clean GaN(11-20), reaction GeH4(g) → GeH3* + H* (dissociative adsorption; GeH3 goes to the Ga atom and H to the N atom) at two bonded surface atoms (bare Ga and bare N), 1.14 nm² cell; r²SCAN+rVV10; length of the newly formed Ge–Ga bond in the product 2.42 Å; length of the newly formed H–N bond in the product 1.02 Å